Computed values

Task: estimate the PBEsol on HSE06 geometries result for B incorporated on the Si sublattice (B_Si) in sinoite (Si2N2O) (charge +1, spin 1, about C1 symmetry, nucleus: Si with 1 O at 1.61 Å and 3 N at 1.69 to 1.80 Å, 4.28 Å from the atom with the most spin) (remark: the isotropic part lacks core polarization).
Answer: isotropic ²⁹Si hyperfine coupling a 7.88 MHz and axial ²⁹Si hyperfine coupling b (A∥ = a + 2b) -0.10 MHz

Task: estimate the r2SCAN+rVV10 result for a single Sb adatom on Mo(110) (remark: not checked against measurements).
Answer: adsorption energy from the free atom (negative if bound) -4.870 eV

Task: estimate the ωB97M-V//ωB97X-D3(BJ) result for gaseous SnMe3(NMe2) (name: (dimethylamido)trimethyltin) (remark: the ion is at best metastable).
Answer: share of the extra electron's orbital in the relaxed anion that lies outside the free atoms' occupied shells 7 % and root-mean-square radius of the extra electron's orbital in the relaxed anion 2.4 Å

Q: What does r2SCAN+rVV10 give for the reaction Si-H + H2O → Si-OH + H2 of one molecule with one Si-H bond in a-SiN:H with 20 at.% H (Si44N62H26 model) (averaged over 3 representative bonds) (remark: barely checked against measurements; the glass is a bond-switching model; probably about 0.2 eV too low, to judge by coupled cluster on molecules)?
A: The transition-state energy (relative to the free gas and the empty glass) is 1.51 eV and the activation barrier (from the molecule's lowest state beside the bond) is 2.25 eV.

Q: What does r2SCAN+rVV10 give for a RuAl(001)/KNbO3(001)/RuAl(001) capacitor (P4mm film, Ru-terminated electrodes) under short-circuit boundary conditions (17-cation-layer film, KO termination, CsCl-structured RuAl strained to the film lattice, abrupt monodomain model, polarization pointing from the first layer to the last) (remark: not checked against measurements; the electrode is strained by up to 5.8%)?
A: The density of states at the Fermi level in cation plane 7 is 3.9e-05 per eV per cation, the density of states at the Fermi level in cation plane 8 is 0.0032 per eV per cation, the density of states at the Fermi level in cation plane 9 is 0.00012 per eV per cation, the density of states at the Fermi level in cation plane 10 is 0.012 per eV per cation, the density of states at the Fermi level in cation plane 11 is 0.00037 per eV per cation and the density of states at the Fermi level in cation plane 12 is 0.035 per eV per cation.

Q: What does a collision-limit estimate on ωB97M(2)//PBE0-D3(BJ) give for the gas-phase reaction ZrCl4 → ZrCl3 + Cl (remark: not checked against measurements)?
A: The log10 of an upper bound on the high-pressure rate constant in s⁻¹ (200 °C) is -34.9, the log10 of an upper bound on the high-pressure rate constant in s⁻¹ (300 °C) is -25.8 and the log10 of an upper bound on the high-pressure rate constant in s⁻¹ (400 °C) is -19.4.

Task: estimate the B2GP-PLYP-D3(BJ)//ωB97X-D3(BJ) result for gaseous Ru(CO)2(PF3) (name: dicarbonyl(trifluorophosphine)ruthenium) (remark: not checked against measurements).
Answer: vertical ionization energy 8.39 eV, adiabatic ionization energy 7.68 eV, vertical electron affinity 1.79 eV, adiabatic electron affinity 2.20 eV and anion vertical detachment energy 2.69 eV

Q: What does rev-vdW-DF2 give for Hf(HN(CH3)2)(N(CH3)2)2(NH2) adsorbed on Hf/N-terminated HfN(100) (remark: the program warned about an electronic state)?
A: The shortest bond from adsorbate Hf to surface N is 2.15 Å, the shortest bond from adsorbate Hf to surface Hf is 3.12 Å, the shortest bond from adsorbate N to surface Hf is 2.28 Å, the longest Hf-N bond length within the adsorbate is 2.42 Å and the longest C-N bond length within the adsorbate is 1.48 Å.